Calculated properties

AsCsO₂ (P3₁21) by PBEsol -> formation energy -1.5 eV per atom